Calculated properties

## SrPdF6 (space group R-3, No. 148), neutral fluorine vacancy defect (VF), 32-atom cell
r2SCAN meta-GGA results
total magnetic moment per cell: 1 μ_B
largest on-site spin moment: 0.615 μ_B

## Ba2GeAs2 (space group P21/c, No. 14), silicon-for-arsenic substitution (SiAs) (site 2 of 2), 1 in 16
r2SCAN+D3(BJ)-ATM results
total magnetic moment per cell: 1 μ_B
largest on-site spin moment: 0.151 μ_B

## polar orthorhombic ZrO2, rhenium-for-zirconium substitution (ReZr), 1 in 8
DFT (PBEsol) results
total magnetic moment per cell: 3 μ_B

## AgNCO (space group P21/m, No. 11), selenium-for-silver substitution (SeAg), 1 in 8
TASK results
total magnetic moment per cell: 0.998 μ_B
largest on-site spin moment: 0.423 μ_B

## Mg2CdZn2Te5 (space group P1), In substituting for Zn (site 1 of 2), 1 in 6
r2SCAN meta-GGA results
remark: doubtful
total magnetic moment per cell: 0.111 μ_B
largest on-site spin moment: 0.025 μ_B

## VNCl4 (space group P-1), C substituting for N, 1 in 6
r2SCAN+rVV10 results
total magnetic moment per cell: 1 μ_B

## naquite (FeSi), silver-for-iron substitution (AgFe), 1 in 32
r2SCAN+rVV10 results
remark: doubtful: the moment doesn't fit the electron count, so bands are partly filled on this k-mesh
total magnetic moment per cell: 30.82 μ_B
largest on-site spin moment: 1.772 μ_B

## scheelite-type YVO4, tungsten-for-vanadium substitution (W_V), 1 in 4
TPSS results
total magnetic moment per cell: 1 μ_B
largest on-site spin moment: 0.401 μ_B